First-principles data

With hybrid DFT (HSE06), we obtain for YSc2InN4 in Pmm2 (+2% biaxial strain in the (010) plane) a computed direct gap E<sub>g</sub>,dir of 1.725 eV.